DFT results

When the Al_Si defect (site 2 of 5) in Ge6Si5C [Pmm2] (1 in 20) is calculated with LDA (remark: doubtful: it includes the strain energy of another functional's geometry), the substitution energy E_sub is -0.31 eV.
When Mn6Ge2P (10-10) [P-62m] (5.5 Å film) is calculated with PBEsol+DMFT, the largest persistent d-electron local moment in the paramagnet is 3.522 Bohr magnetons and the largest instantaneous d-shell magnetic moment is 3.665 Bohr magnetons.